Calculated properties

Task: estimate the DFT-r2SCAN result for As_2O≡Ga• near Al2O3 on cation-terminated In0.5Ga0.5As(001) (bottom cation-terminated (001) In0.5Ga0.5As/Al2O3 interface #2, site 0.3 Å into In0.5Ga0.5As) (remark: one site in one model; its depth differs with its charge; the same calculation in HSE06 failed its lab check on Si and SiC).
Answer: effective U for charge state 0 -0.18 eV